formula; symmetry; case; method; result
La3Bi2Te; Immm; (100) surface, 9.2 Å film; optPBE-vdW; electronic density of states near the Fermi level (within about 0.2 eV) 0.632 states/eV per atom
U2W; I4/mmm; -; HSE06; "electronic density of states near the Fermi level (within about 0.2 eV) 1.544 states/eV per atom; mean Fermi speed 2.949 10⁵ m/s"
Zr2Pd2Au; Cmcm; (001) surface, 4.9 Å film; HSE06; electronic density of states near the Fermi level (within about 0.2 eV) 0.534 states/eV per atom
SrGa5; P6/mmm; (11-20)-oriented surface, 6.8 Å thin film; optB88-vdW; electronic density of states near the Fermi level (within about 0.2 eV) 0.335 states/eV per atom
Rh2Co3; R-3m; (10-11)-oriented surface, 6.7 Å thin film; r2SCAN; "electronic density of states near the Fermi level (within about 0.2 eV) 1.018 states/eV per atom; spin polarization near the Fermi level -54.45 %; maximum spin magnetic moment on a single atom 2.194 Bohr magnetons"
Nb4Ru; C2/m; (110)-oriented surface, 12.7 Å thin film; WC; electronic density of states near the Fermi level (within about 0.2 eV) 1.049 states/eV per atom
Ru5Ir; P-62m; (10-10)-oriented surface, 16.2 Å thin film; r2SCAN; electronic density of states near the Fermi level (within about 0.2 eV) 1.147 states/eV per atom
Sc2Cu2Sn; P4/mbm; (100)-oriented surface, 3.5 Å thin film; PBEsol; electronic density of states near the Fermi level (within about 0.2 eV) 0.998 states/eV per atom